When Na migration by the vacancy mechanism in TiN (Fm-3m) (on Ti's site, paired with a vacancy of Ti) is calculated with optB86b-vdW on r2SCAN geometries (remark: not checked against measurements), the binding energy of the solute–vacancy pair (positive values mean binding) is -0.03 eV. We ran RPBE on r2SCAN geometries on Pt migration by the vacancy mechanism in TiAl3 (I4/mmm) (on Al's site, paired with a vacancy of Al) (remark: not checked against measurements; the host rearranges differently round the pair and the lone vacancy) and found that its binding energy of the solute–vacancy pair (positive values mean binding) is 0.37 eV. When vacancy-mediated migration of Si in Nb$_2$N (niobium nitride) (P-31m) (substituting for Nb, as a complex with a vacant Nb site) is calculated with r2SCAN meta-GGA (remark: not checked against measurements), the binding energy of the solute–vacancy pair (positive values mean binding) is 0.95 eV. We ran r2SCAN meta-GGA on vacancy-mediated migration of Ru in MoSi$_2$ (molybdenum silicide) (I4/mmm) (substituting for Mo, as a complex with a vacant Mo site) (remark: not checked against measurements; may not be converged with the cell's size) and found that its binding energy of the solute–vacancy pair (positive values mean binding) is 0.22 eV. We ran PBEsol on r2SCAN geometries on vacancy-mediated migration of Ti in CoSi$_2$ (cobalt silicide) (Fm-3m) (substituting for Co, as a complex with a vacant Co site) (remark: not checked against measurements) and found that its binding energy of the solute–vacancy pair (positive values mean binding) is 1.37 eV. We ran r2SCAN meta-GGA on vacancy-mediated migration of Ni in Al-Sc compound Al$_3$Sc (Pm-3m) (substituting for Al, as a complex with a vacant Al site) (remark: not checked against measurements) and found that its binding energy of the solute–vacancy pair (positive values mean binding) is -0.10 eV. We ran r2SCAN meta-GGA on Al migration by the vacancy mechanism in MoP (P-6m2) (on P's site, paired with a vacancy of P) (remark: not checked against measurements) and found that its binding energy of the solute–vacancy pair (positive values mean binding) is -0.01 eV. When vacancy-mediated migration of Mo in Ni-Al compound NiAl (Pm-3m) (substituting for Al, as a complex with a vacant Al site) is calculated with RPBE on r2SCAN geometries (remark: not checked against measurements), the binding energy of the solute–vacancy pair (positive values mean binding) is 0.28 eV. When vacancy-mediated migration of Ag in NiSi (nickel silicide) (Pnma) (Si-site species + V_Si pair, cell setting with b < a < c) is calculated with r2SCAN meta-GGA (remark: not checked against measurements), the binding energy of the solute–vacancy pair (positive values mean binding) is -0.08 eV. When vacancy-mediated migration of Ti in TaSi$_2$ (tantalum silicide) (P6$_2$22) (substituting for Ta, as a complex with a vacant Ta site) is calculated with PBEsol on r2SCAN geometries (remark: not checked against measurements), the binding energy of the solute–vacancy pair (positive values mean binding) is 0.01 eV. When vacancy-mediated migration of Mo in Ru-Al compound RuAl (Pm-3m) (substituting for Al, as a complex with a vacant Al site) is calculated with PBEsol on r2SCAN geometries (remark: not checked against measurements; the vacancy wasn't relaxed in its final electronic state), the binding energy of the solute–vacancy pair (positive values mean binding) is -0.01 eV. When vacancy-mediated migration of Na in Ti$_5$Si$_3$ (titanium silicide) (P6$_3$/mcm) (substituting for Ti, as a complex with a vacant Ti site) is calculated with RPBE on r2SCAN geometries (remark: not checked against measurements), the binding energy of the solute–vacancy pair (positive values mean binding) is 0.17 eV. We ran PBEsol on r2SCAN geometries on vacancy-mediated migration of Ag in Cu-Al compound CuAl$_2$ (I4/mcm) (substituting for Al, as a complex with a vacant Al site) (remark: not checked against measurements) and found that its binding energy of the solute–vacancy pair (positive values mean binding) is 0.31 eV. When vacancy-mediated migration of Ni in TaN (tantalum nitride) (P-6m2) (substituting for Ta, as a complex with a vacant Ta site) is calculated with PBEsol on r2SCAN geometries (remark: not checked against measurements), the binding energy of the solute–vacancy pair (positive values mean binding) is 0.38 eV. When vacancy-mediated migration of Ti in HfN (hafnium nitride) (Fm-3m) (substituting for Hf, as a complex with a vacant Hf site) is calculated with optB86b-vdW on r2SCAN geometries (remark: not checked against measurements), the binding energy of the solute–vacancy pair (positive values mean binding) is 0.04 eV. We ran RPBE on r2SCAN geometries on Co migration by the vacancy mechanism in Zr (P63/mmc) (on Zr's site, paired with a vacancy of Zr) (remark: not checked against measurements) and found that its binding energy of the solute–vacancy pair (positive values mean binding) is 0.15 eV. We ran PBEsol on r2SCAN geometries on Mn migration by the vacancy mechanism in TiAlN2 (I41/amd) (an ordered alloy, on N's site, paired with a vacancy of N) (remark: not checked against measurements) and found that its binding energy of the solute–vacancy pair (positive values mean binding) is 0.66 eV. We ran optB86b-vdW on r2SCAN geometries on vacancy-mediated migration of Ni in WC (tungsten carbide) (P-6m2) (substituting for C, as a complex with a vacant C site) (remark: not checked against measurements) and found that its binding energy of the solute–vacancy pair (positive values mean binding) is 0.18 eV. We ran optB86b-vdW on r2SCAN geometries on vacancy-mediated migration of W in TiSi$_2$ (titanium silicide) (Fddd) (occupying the Ti lattice site, associated with a missing Ti atom, lattice constants in the order c > b > a) (remark: not checked against measurements) and found that its binding energy of the solute–vacancy pair (positive values mean binding) is 0.10 eV. We ran PBEsol on r2SCAN geometries on Ni migration by the vacancy mechanism in Ta4N3 (I4/mmm) (an ordered alloy, on Ta's site, paired with a vacancy of Ta) (remark: not checked against measurements) and found that its binding energy of the solute–vacancy pair (positive values mean binding) is 0.41 eV. When vacancy-mediated migration of Co in Ti$_2$AlN (titanium aluminum nitride) (P6$_3$/mmc) (substituting for Al, as a complex with a vacant Al site) is calculated with r2SCAN meta-GGA (remark: not checked against measurements), the binding energy of the solute–vacancy pair (positive values mean binding) is 0.01 eV. When vacancy-mediated migration of Ru in Ti$_2$CN (I4$_1$/amd) (ordered compound, not a random alloy, X_Ti–V_Ti pair (X = migrating atom)) is calculated with r2SCAN meta-GGA (remark: not checked against measurements), the binding energy of the solute–vacancy pair (positive values mean binding) is 0.28 eV. We ran optB86b-vdW on r2SCAN geometries on vacancy-mediated migration of Ni in W$_2$C (tungsten carbide) (P-31m) (substituting for W, as a complex with a vacant W site) (remark: not checked against measurements) and found that its binding energy of the solute–vacancy pair (positive values mean binding) is 0.21 eV. When vacancy-mediated migration of Ru in Ti$_2$AlC (titanium aluminum carbide) (P6$_3$/mmc) (substituting for Al, as a complex with a vacant Al site) is calculated with PBEsol on r2SCAN geometries (remark: not checked against measurements), the binding energy of the solute–vacancy pair (positive values mean binding) is 0.33 eV.